Simulation summary

Pd$_5$ZnS (P4/mmm) was studied in r2SCAN meta-GGA, where its distance between the nearest palladium and sulfur atoms equals 2.45 angstrom, its closest Pd–Pd contact distance equals 2.75 angstrom and its distance between the nearest palladium and zinc atoms equals 2.75 angstrom.
Within r2SCAN+rVV10, Cs$_2$PuO$_5$ (P4/mmm) is found to have a distance between the nearest plutonium and oxygen atoms of 1.87 angstrom and a distance between the nearest cesium and oxygen atoms of 3.20 angstrom.
ScCrAsO6 (P42nm) was studied in r2SCAN+U, where its distance between the nearest arsenic and oxygen atoms equals 1.83 angstrom, its distance between the nearest chromium and oxygen atoms equals 1.92 angstrom and its distance between the nearest scandium and oxygen atoms equals 2.04 angstrom.
Pu$_2$H$_2$I$_3$Br (P3m1) was studied in r2SCAN+rVV10, where its distance between the nearest plutonium and hydrogen atoms equals 2.33 angstrom, its distance between the nearest plutonium and bromine atoms equals 3.00 angstrom, its distance between the nearest hydrogen and iodine atoms equals 3.16 angstrom and its distance between the nearest plutonium and iodine atoms equals 3.18 angstrom.